Simulation summary

We ran GGA-PBEsol on ordered Sn₀.₁₂₅Si₀.₁₈₇₅Ge₀.₆₈₇₅ [#6] and found that its mean atomic volume is 24 Å3/atom.
We ran PET-OMat-S (machine-learned potential) on CaI₂ [#58] and found that its mean atomic volume is 43 Å3/atom.